Computed values

* NdNi2In [Pmma]: r2SCAN number of electrons in occupied 5p states per In atom 2.2, centre of gravity of the occupied In 5p states with respect to the Fermi energy -2.51 eV
* Al5LaRu [P4/mmm]: r2SCAN Drude plasma frequency 4.55 eV, root mean square (RMS) electron velocity on the Fermi surface 6.80 ×10⁵ m/s, ρ0 × λ 16.5 ×10⁻¹⁶ Ω m², plasma frequency along the direction where it is lowest 3.69 eV, max. plasma freq. 4.92 eV, resistivity × MFP along the best axis 14.0 ×10⁻¹⁶ Ω m²
* CuPd9Ti2 [P4/mmm]: r2SCAN ΔEf -0.5 eV/atom
* NiPd2Te4 [C2/m]: r2SCAN PDOS(EF) of nickel 3d orbitals per eV per atom of Ni 0.53, PDOS(EF) of palladium 4d orbitals per eV per atom of Pd 0.31, PDOS(EF) of tellurium 5s orbitals per eV per atom of Te 0.035, PDOS(EF) of tellurium 5p orbitals per eV per atom of Te 0.49
* B2GaIr5Mg2 [P4/mbm]: r2SCAN Drude plasma frequency 4.60 eV, root mean square (RMS) electron velocity on the Fermi surface 6.59 ×10⁵ m/s, ρ0 × λ 16.7 ×10⁻¹⁶ Ω m², plasma frequency along the direction where it is lowest 3.89 eV, max. plasma freq. 5.75 eV, resistivity × MFP along the best axis 11.1 ×10⁻¹⁶ Ω m²
* BaHg2 [P6/mmm]: r2SCAN (ρλ)_max (worst transport axis) 18.0 ×10⁻¹⁶ Ω m²
* CuFeNi6 [P4/mmm]: r2SCAN interband ε2 at 0.5 eV 41, interband ε2 at 0.75 eV 42, interband ε2 at 1 eV 37, interband ε2 at 1.25 eV 43, interband ε2 at 1.5 eV 36, interband ε2 at 2 eV 24
* GeRuTa [Ima2]: r2SCAN mean atomic volume 15 Å³ per atom